First-principles data

The nitrogen-calcium pair (NO–CaHf) in monoclinic hafnium(IV) oxide in No. 14 (charge +2, spin 1/2, on the O site with 3 Hf at a mean 2.08 Å, about C1 symmetry, nucleus: Hf with 6 O at 2.01 to 2.24 Å, 3.14 Å from the atom with the most spin) was studied in DD-PBE0 on HSE06 geometries (remark: the isotropic part lacks core polarization), where its Hf-177 isotropic HFCC equals 21.4 MHz and its ¹⁷⁷Hf dipolar HFC A_dip (A∥ = A_iso + 2A_dip) equals 2.56 MHz.